DFT results

Sc3Se4 (No. 12); DFT (r2SCAN); plasma frequency: 3.05 eV; √⟨v_F²⟩: 4.88 ×10⁵ m/s; λ × ρ_0: 26.7 ×10⁻¹⁶ Ω m²; minimum plasma energy ħω_p: 2.63 eV; max. plasma freq.: 3.46 eV; resistivity–mean free path product along the best axis: 20.3 ×10⁻¹⁶ Ω m²
Mn2VF6 (No. 136); r2SCAN+U; conduction-band effective mass: 0.56 m₀
Cr3Pd12Ag (No. 123); DFT (r2SCAN); shortest Cr–Pd bond length: 2.72 angstrom; distance between nearest palladium atoms: 2.74 angstrom; shortest Pd–Ag bond length: 2.76 angstrom
La6CoRh2Au (No. 146); DFT (r2SCAN); spectral width of the indefinite-permittivity range: 0.00 eV; mean imaginary dielectric constant ε₂ due to interband transitions at wavelengths of 800 to 2500 nm: 38
L10 PdZn (P4/mmm); DFT (r2SCAN); mean imaginary dielectric constant ε₂ due to interband transitions at wavelengths of 800 to 2500 nm: 12
Y2Pd3Pt3 (No. 47); DFT (r2SCAN); Y 4d orbital occupancy per atom: 2.1; Y 4d-band center vs. E_F (occupied states): -3.04 eV; Pd 4d orbital occupancy per atom: 9.3; Pd 4d-band center vs. E_F (occupied states): -2.63 eV; Pt 5d orbital occupancy per atom: 9.0; Pt 5d-band center vs. E_F (occupied states): -2.80 eV
Ni4PtSn (No. 191); DFT (r2SCAN); plasma frequency: 4.66 eV; √⟨v_F²⟩: 2.95 ×10⁵ m/s; λ × ρ_0: 8.71 ×10⁻¹⁶ Ω m²; minimum plasma energy ħω_p: 4.53 eV; max. plasma freq.: 4.72 eV; resistivity–mean free path product along the best axis: 8.32 ×10⁻¹⁶ Ω m²
rutile-type calcium dibromide (No. 136); r2SCAN+rVV10; shortest Ca–Br bond length: 2.88 angstrom
nickel(II) stannate (No. 148); GW (G0W0@r2SCAN); calculated minimum vertical gap between the valence and conduction bands: 2.89 eV; Z_VBM: 0.69; CBM quasiparticle weight Z: 0.81
LaCeMn2Sb2O2 (No. 99); DFT (r2SCAN); shortest Ce–O bond length: 2.39 angstrom; shortest La–O bond length: 2.41 angstrom; shortest Mn–Sb bond length: 2.72 angstrom
C15H16O4 (P21); r2SCAN+rVV10; hole effective mass along the a axis: 0.99 m₀; hole effective mass along [010]: 43 m₀
Sr2CuO2F2 (No. 139); r2SCAN+U; shortest Cu–O bond length: 1.92 angstrom; shortest Sr–F bond length: 2.47 angstrom